Simulation summary

tetragonal CsSnClIBr (space group No. 123), +1.2% uniaxial deformation along [100]
functional: r2SCAN
directional harmonic mean hole mass ⟨1/m_h*⟩⁻¹: 0.052 m_0
σ_uniaxial (tensile > 0): 0.512 GPa

monoclinic Li2MnO3, +3% (001) biaxial strain, out-of-plane dimension fixed
functional: LDA
remark: doubtful
effective mass of electrons: 4.12 m_0